DFT results

## Li2ClBr (I-42d)
r2SCAN+D3(BJ)-ATM results
static dielectric constant: 4